Computed values

compound, case, theory, remark, 0 K thermochemical threshold energy [eV]
H⁺ fragment ion production via e⁻ + WO₂H₂ → WO₂H + H⁺ + 2e⁻ in the gas phase, -, ωB97M-V//ωB97X-D3(BJ), not checked against measurements, 16.89
gas-phase dissociative electron attachment e⁻ + Hf(MeCp)2Me(OMe) → Hf(MeCp)2Me⁻ + OCH3, -, r2SCAN-D4//ωB97X-D3(BJ), not checked against measurements, 4.23
dissociative electron attachment to gas-phase PI₂ yielding PI⁻ + I, -, CCSD(T)//ωB97X-D3(BJ), not checked against measurements, 0.48
the gas-phase ion-pair formation e⁻ + OsO3 → OsO2⁺ + O⁻ + e⁻, -, B2GP-PLYP-D3(BJ)//ωB97X-D3(BJ), not checked against measurements, 14.80
gas-phase dissociative ionization e⁻ + InMe(SiMe3) → In(SiMe3) + CH3⁺ + 2 e⁻, -, r2SCAN-D4//ωB97X-D3(BJ), not checked against measurements, 11.59
gas-phase dissociative attachment (e + TiCl(NH₃) → NH₃ + TiCl⁻), -, ωB97M-V//ωB97X-D3(BJ), not checked against measurements; a ground state's spin is unsure, -0.14
gas-phase dissociative ionization e⁻ + NiCl2(thf) → NiCl2 + THF⁺ + 2 e⁻, thf: tetrahydrofuran, r2SCAN-D4//ωB97X-D3(BJ), not checked against measurements, 9.90
gas-phase dissociative ionization e⁻ + BMe2(OSiH3) → BMe(OSiH3) + CH3⁺ + 2 e⁻, -, CCSD(T)//ωB97X-D3(BJ), not checked against measurements, 14.14
gas-phase dissociative ionization e⁻ + GaMe(Me-amd) → GaMe + Me-amd⁺ (rearranged) + 2 e⁻, "Me-amd: N,N'-dimethylacetamidinato", B2GP-PLYP-D3(BJ)//ωB97X-D3(BJ), not checked against measurements, 10.54
gas-phase dissociative electron attachment e⁻ + CuCl(thf) → Cu(thf) + Cl⁻, thf: tetrahydrofuran, r2SCAN-D4//ωB97X-D3(BJ), not checked against measurements, 1.36
reaction MnCl(CO)(g) + e⁻ → MnCl(g) + CO⁺(g) + 2e⁻, -, CCSD(T)//ωB97X-D3(BJ), not checked against measurements; spin-contaminated, 14.38
the gas-phase dissociative ionization e⁻ + Ti(MeCp)F3 → TiF3⁺ + MeCp + 2 e⁻, -, PBE0-D3(BJ)//ωB97X-D3(BJ), not checked against measurements, 12.42
the gas-phase dissociative electron attachment e⁻ + SnH2(OMe) → SnH(OMe) + H⁻, -, PBE0-D3(BJ)//ωB97X-D3(BJ), not checked against measurements, 0.90
"O⁻ formation from gaseous SbO₂ by electron-induced ion-pair dissociation, leaving SbO⁺", -, PBE0-D3(BJ)//ωB97X-D3(BJ), not checked against measurements, 9.87
H⁺ fragment ion production via e⁻ + CH₂F → CHF + H⁺ + 2e⁻ in the gas phase, -, ωB97M-V//ωB97X-D3(BJ), not checked against measurements, 17.43
the gas-phase dissociative ionization e⁻ + MoCl5(OMe2) → MoCl4(OMe2)⁺ + Cl + 2 e⁻, -, B2GP-PLYP-D3(BJ)//ωB97X-D3(BJ), not checked against measurements, 9.93
gas-phase ion-pair formation e⁻ + WMe6 → WMe5⁺ + CH3⁻ + e⁻, -, PBE0-D3(BJ)//ωB97X-D3(BJ), not checked against measurements, 7.96
Br⁺ fragment ion production via e⁻ + C₂H₅Br → C₂H₅ + Br⁺ + 2e⁻ in the gas phase, parent molecule: bromoethane, CCSD(T)//ωB97X-D3(BJ), -, 14.61
dissociative electron attachment to gas-phase MoH₂F₄ yielding MoH₂F₃⁻ + F, -, CCSD(T)//ωB97X-D3(BJ), not checked against measurements; a large triples correction, 1.44
gas-phase ion-pair formation e⁻ + YCl2(SMe) → YCl2⁺ + SMe⁻ + e⁻, -, r2SCAN-D4//ωB97X-D3(BJ), not checked against measurements, 8.52
the gas-phase ion-pair formation e⁻ + TeO2Br2 → TeO2Br⁺ (rearranged) + Br⁻ + e⁻, -, B2GP-PLYP-D3(BJ)//ωB97X-D3(BJ), not checked against measurements, 8.00
gas-phase dissociative ionization e⁻ + BMe2(OH2) → BMe(OH2) + CH3⁺ + 2 e⁻, -, r2SCAN-D4//ωB97X-D3(BJ), "not checked against measurements; a ligand is only loosely held, with no true bond", 13.61
dissociative electron attachment to gas-phase AlFCl yielding AlCl⁻ + F, -, r2SCAN-D4//ωB97X-D3(BJ), not checked against measurements, 4.58
Br⁺ fragment ion production via e⁻ + RuBr₂ → RuBr + Br⁺ + 2e⁻ in the gas phase, -, r2SCAN-D4//ωB97X-D3(BJ), "not checked against measurements; includes a large, rough spin-orbit shift", 15.43